- bare Rh(111), C atom (bonded to O and 2 C, and to Rh of the surface) of intact adsorbed acetone, coverage 1.01 per nm²: RPBE ΔSCF on r2SCAN+rVV10 geometries (remark: not checked against measurements) core-level C 1s binding-energy shift (relative to C bonded to O and 2 C in gaseous acetone, after adding the adsorbate-free surface's work function) -3.69 eV
- S on the Si site at the (111) twin boundary in MnP-type NiSi, 1 solute atom per 1.14 nm²: DFT-PBEsol (remark: not checked against measurements; the cut leaves faces that lie above the crystal's plain ones) change in Griffith work of interfacial separation per solute atom (Rice-Wang, negative if embrittling), solute at the energetically preferred site on either fracture surface -1.64 eV
- In2O3 in the amorphous state, O atom (neighbours In at 2.08 Å (which has 6 O), In at 2.13 Å (6 O), In at 2.27 Å (5 O), In at 2.29 Å (6 O)), undefected host, quenched structure no. 4, broadening width 1 eV, energies corrected to reproduce the experimental peak in ZnO: r2SCAN with a full core hole (remark: not checked against measurements; a learned potential made the glass) O K-edge XAS peak cross-section (1st of 2 peaks) 1.27 Mb, σ_abs at O K-edge peak 2 of 2 0.92 Mb
- 3C-SiC (space group F-43m), interstitial Ca, in the lowest form on its migration path: DFT-PBEsol (remark: a rival form or path lies close; not checked against measurements) lowest principal elastic dipole moment at charge +2 and E_F = E_v (positive sign: defect expands the lattice) 19.6 eV, intermediate principal value of the force dipole tensor (elastic dipole, positive for dilation of the crystal) in the +2 charge state, E_F at the valence band top 29.9 eV, maximum eigenvalue of the elastic dipole tensor P_ij for q = +2 and E_F = E_VBM (positive = expansive) 36.2 eV
- splitting of chemisorbed AlBrI into adsorbed AlBr and an iodine adatom on Al-terminated Al3Ta(110): harmonic transition-state theory on RPBE//rev-vdW-DF2 log10(k_f/s⁻¹) at 200 °C 7.1, log10(k_f/s⁻¹) at 300 °C 8.0, log10(k_f/s⁻¹) at 400 °C 8.7
- NiAl (space group Pm-3m), free-standing 3.06 nm thick (111) film, 37 atomic layers, both faces Al-terminated, 300 K, current along [10-1]: DFT-r2SCAN (remark: not checked against measurements) ballistic conductance divided by width (G_b/W) 28.1 G₀/nm, area-normalized ballistic conductance 0.712 ×10¹⁵ S/m², ballistic conductance per unit area relative to bulk 0.692, σ/σ_bulk (same constant τ) 0.595
- otherwise H-covered Si(110), reaction AsCl3(g) → AsCl2* + Cl* (dissociative adsorption) at two bonded surface atoms (bare Si and bare Si), 1.25 nm² cell: HSE06-D3(BJ)//r2SCAN+rVV10 (remark: not checked against measurements) E_ads before reaction (negative = bound) -0.72 eV, E(product) − E(separated reactants) -3.34 eV
- gaseous Al2Br6, from the crystal with space group P21/c, 2 formula units per primitive cell: rev-vdW-DF2 dipole moment magnitude 0.00 D, lowest harmonic vibrational frequency 5 1/cm, mean r(Al–Br) 2.348 Å
- methyl-terminated OSG (SiCOH) with Me/Si = 1.0 (Si22C22O33H66 cell), one CO2 molecule, diffusion bottleneck in a single cell, its center 1.25 Å from the closest atom of the guest-free glass, closest contact d(O–H) = 2.51 Å: r2SCAN+rVV10 (remark: not checked against measurements; the glass is a bond-switching model; the gas only turns or shifts at the saddle; one of the path's saddles is unconfirmed, so the barrier may be too low) bottleneck energy of the easiest permeation path through the glass, relative to the permeant in vacuum 0.01 eV, E_a for diffusion (highest transition state on the easiest route through the glass vs. the most stable site) 0.41 eV, zero-point energy correction to the permeation barrier 0.02 eV
- layered hexagonal polymorph of GaN with its layers kept planar, ε_xx = ε_yy = +3% referred to the wurtzite phase's (0001) plane: r2SCAN+rVV10 ECN of Ga 3.3, average length of bonds to Ga 1.907 Å, ECN of N 3.3, average length of bonds to N 1.907 Å
- alpha-quartz SiO2 (space group P3_221, No. 154), Al_{Si}–Ge_{Si}, charge 0, spin 1/2, about C1 symmetry, nucleus: O with 1 Si at 1.60 Å and 1 Al at 1.71 Å, 2.63 Å from the atom with the most spin: PBEsol on HSE06 geometries (remark: HSE06, which gave the structure, may spread the hole too far; the sign means little, as η is near 1) eQV_zz/h at the ¹⁷O nucleus 3.36 MHz
- hydroxylated m-ZrO2(-111) with 4.5 bridging OH/nm², reaction O-[C5H13O2Si]* + MoO2Cl2 → O-MoOCl2(O[C5H13O2Si])* at a full inhibitor layer of trimethoxy(propyl)silane (bound by Si(nPr)(OMe)3 + H* → SiC5H13O2* + CH4O; 2.3 per nm²), at a gas pressure of 10 Pa, in a 1.33 nm² simulation cell: transition-state theory on optB88-vdW//r2SCAN+rVV10 (remark: not checked against measurements; from a constrained structure, not a true saddle; the true top may be higher; with estimated vibrations) log10(k/s⁻¹) from the adsorbed state at 400 °C 4.6
- PtScSi (space group Pnma, No. 62), after r2SCAN structural relaxation, unit cell with b < a < c: r2SCAN + spin-orbit coupling + Boltzmann transport with a constant mean free path (remark: not checked against measurements) transverse orbital magnetoresistance Δρ/ρ at Bλ = 100 T nm (averaged over three axes) 2.6 %, transverse orbital magnetoresistance Δρ/ρ at Bλ = 1000 T nm (averaged over three axes) 69 %, three-axis-averaged longitudinal orbital magnetoresistance at Bλ = 100 T·nm 0.68 %, three-axis-averaged longitudinal orbital magnetoresistance at Bλ = 1000 T·nm 12 %
- reaction Ti(CH3CH(CH3)OH)(CH3CH(CH3)O)3(NH2)* → Ti(CH3CH(CH3)O)3(NH2)* + CH3CH(CH3)OH* on N/Ti-terminated TiN(100): optB88-vdW//rev-vdW-DF2 (remark: the same calculation in rev-vdW-DF2 missed its lab check) forward activation barrier from the adsorbed reactant 0.65 eV
- gas-phase dissociation Htriaz → (CH3)2CHNN + NHiPr, parent molecule: 1,3-diisopropyltriazene: B2GP-PLYP-D3(BJ)//ωB97X-D3(BJ) (remark: not checked against measurements) ΔE_diss(0 K) 1.91 eV
- In5CoY (space group P4/mmm, No. 123), structure optimized with r2SCAN: LAK + Boltzmann transport with a constant mean free path (remark: not checked against measurements) transverse orbital magnetoresistance Δρ/ρ at Bλ = 100 T nm (averaged over three axes) 1.6 %, transverse orbital magnetoresistance Δρ/ρ at Bλ = 1000 T nm (averaged over three axes) 40 %, three-axis-averaged longitudinal orbital magnetoresistance at Bλ = 100 T·nm 0.49 %, three-axis-averaged longitudinal orbital magnetoresistance at Bλ = 1000 T·nm 10 %
- o-Zr3N4: rev-vdW-DF2 (remark: not checked against measurements) formation energy from the elements -1.72 eV/atom
- the gas-phase dissociative electron attachment e⁻ + SiH2(OSiH3) → SiH(OSiH3)⁻ + H: ωB97M-V//ωB97X-D3(BJ) (remark: not checked against measurements) thermodynamic threshold energy at 0 K 1.69 eV
- InGaZnO4 (amorphous, low density, 4.75 g/cm³), O atom (neighbours Ga at 1.84 Å (which has 4 O), Ga at 1.90 Å (4 O), In at 2.11 Å (4 O); 2.3 Å from the defect) at an O vacancy (charge +2; the missing O was bonded to 1 In and 2 Ga; nearest metals In at 2.5 Å, Ga at 2.6 Å, Ga at 2.8 Å, Zn at 3.3 Å and Zn at 3.3 Å), spectrum broadened by 1 eV, photon energies calibrated using the experimental ZnO peak: r2SCAN with half a core hole (remark: not checked against measurements; a learned potential made the glass) O K-edge XAS peak cross-section (1st of 2 peaks) 1.11 Mb, σ_abs at O K-edge peak 2 of 2 1.14 Mb
- freestanding 1T-SnS2 monolayer with one C adatom: dielectric-dependent range-separated hybrid r2SCAN (remark: the same atoms are lower as another defect; such values missed their lab check) (1-/0) CTL above the VBM 3.15 eV, (1-/0) CTL below the CBM 0.44 eV, vacuum-referenced (0/-1) charge transition level -4.88 eV
- Gd-substituted wurtzite GaN (16.7% cation-site substitution), (0001) film, -1% biaxial strain, one Ga40Gd8N48 SQS: r2SCAN+rVV10 (remark: not checked against measurements) a lattice parameter 3.257 Å, c-axis lattice constant 5.308 Å
- clean (0001) surface of ruthenium, reaction Ru(tmm)(CO)3 → Ru(tmm)(CO)2* + CO* (Ru(tmm)(CO)3 = tricarbonyl(trimethylenemethane)ruthenium) at a full inhibitor layer of benzaldehyde (bound by benzaldehyde → C7H5O* + ½ H2; 2.5 per nm²), less one molecule per cell,, 1.57 nm² surface unit cell: rev-vdW-DF2//r2SCAN+rVV10 (remark: not checked against measurements; the inhibitors move aside, over an unknown barrier) energy of the adsorbed products relative to the separated reactants -2.20 eV
- anti-CdI2-type Ti2O: r2SCAN + Boltzmann transport with electron-phonon scattering (remark: this method missed its lab check on Hall coefficients for a constant mean free path) normal Hall coefficient at 295 K (low field along a, negative for n-type conduction) -3.31 ×10⁻¹⁰ m³/C, weak-field ordinary Hall constant at 295 K for a c-axis field (positive if hole-like) -0.360 ×10⁻¹⁰ m³/C, orientation-averaged normal Hall coefficient at 295 K (low field, negative for n-type conduction) -2.33 ×10⁻¹⁰ m³/C, Hall mobility μ_H limited by electron-phonon scattering (T = 295 K, from orientationally averaged quantities) 12 cm²/Vs
- a free-standing (011) film of 8 cation layers cut from polar orthorhombic (Pca21) Hf0.5Zr0.5O2, polar axis c, Hf and Zr in alternate planes, at +3% biaxial strain, with 1 × (OH⁻ added on the positive face and H⁺ added on the negative face) per 40 Å² cell: one-shot HSE06 on r2SCAN+rVV10 orbitals and geometries (remark: not checked against measurements; rough, as the bare film leaves this phase) H2O adsorption energy per pair of charges placed on the faces, relative to the clean slab (negative if exothermic) -0.697 eV
- gas-phase reaction SiH3Cl → SiHCl + H2: transition-state theory on PBE0-D3(BJ) with Lindemann falloff (remark: the same calculation in ωB97M-V missed its lab check on main-group rates) lg(k/s⁻¹) at 300 °C in 100 Pa of N2 -10.2
- gaseous C5Me5, name: pentamethylcyclopentadienyl radical: binary-encounter-Bethe (BEB) theory on Hartree-Fock orbitals with an ωB97M-V threshold (remark: not checked against measurements) electron-impact total ionization cross section (TICS) at 50 eV 22.4 Å², electron-impact total ionization cross section (TICS) at 70 eV 23.8 Å², electron-impact total ionization cross section (TICS) at 100 eV 23.2 Å², electron-impact total ionization cross section (TICS) at 200 eV 18.3 Å², electron-impact total ionization cross section (TICS) at 500 eV 10.7 Å², electron-impact total ionization cross section (TICS) at 1000 eV 6.48 Å²
- nitrogen incorporated in place of oxygen in an amorphous oxide of In, Ga and Zn in the atomic ratio 2:1:3, on a threefold O site with Zn (1.88, 1.92 Å) and In (2.04 Å) neighbors in the defect-free host, Fermi energy at the conduction band edge, with respect to ½N2 and ½O2: DFT-HSE06 (remark: a learned potential made the glass; not checked against measurements, and a related check on crystals missed; one site in one model; includes a lasting rearrangement of the glass) E_form, charge state +1 4.30 eV
- hexagonal La2O3, Ti_{La}, net charge +1 e: DFT-r2SCAN (remark: such values missed their lab check, which had only other elements) La 3d ΔBE (initial state, defective minus perfect crystal, 3-atom average at 3.4 Å from the defect center) 0.21 eV, La 3d ΔBE (initial state, defective minus perfect crystal, 5-atom average at 4.0 Å from the defect center) 0.22 eV
- (10-14) CoCl2, reaction Co* + 2 Cl* + CH3CN(g) → Co vacancy + CoCl2(CH3CN)(g) at a top Co atom (originally bonded to 5 Cl), surface unit cell of 1.49 nm²: RPBE//r2SCAN+rVV10 (remark: not checked against measurements) energy of the overall reaction per atom removed 0.16 eV
- GaN, layered hexagonal, buckling suppressed by constraint, cation-site dopants Ca (4.17%) and Ti (4.17%), stress-free, Ga44Ca2Ti2N48 SQS supercell, one configuration: r2SCAN+rVV10 (remark: the same calculation in HSE06 missed its lab check) calculated band-gap energy (counting any defect levels) 1.91 eV
- adsorbate-free (111) surface of CoSi2 with Si/Co/Si as its top three atomic layers, Hf atom (bonded to 4 Cl, and to Co and 2 Si of the surface) of intact adsorbed HfCl4, adsorbate coverage of 0.91 per nm²: r2SCAN ΔSCF on r2SCAN+rVV10 geometries (remark: not checked against measurements; at best metastable, as a reacted form is lower; less sure for a transition metal in a compound) work-function-corrected Hf 4f7/2 binding energy shift vs. Hf with 4 bonded Cl neighbours in HfCl4 vapour (Φ of the adsorbate-free surface added) -2.94 eV, initial-state (IS) shift of the Hf 4f7/2 core-electron binding energy from that of Hf attached to 4 Cl in gaseous HfCl4, corrected by adding the adsorbate-free surface's work function -0.16 eV, relaxation contribution to the Hf 4f7/2 chemical shift relative to Hf bonded to 4 Cl in the free HfCl4 molecule, after addition of the adsorbate-free substrate's work function -2.78 eV
- the product complex of the gas-phase silylation AlCl3 + SiH4 → Al(SiH3)Cl2 + HCl, singlet: PW6B95-D3(BJ)//ωB97X-D3(BJ) (remark: not checked against measurements) H_rel (298 K, separated reactants as zero) 107.5 kJ/mol